DFT results

Compound & Symmetry & Functional & Result \\
\hline
Eu2Pd6Si & R-3m & r²SCAN & formation enthalpy -0.8 eV per atom \\
tetragonal Bi$_3$O$_4$I & #123 & r2SCAN+rVV10 & magnetic moment 0.0 μB per atom \\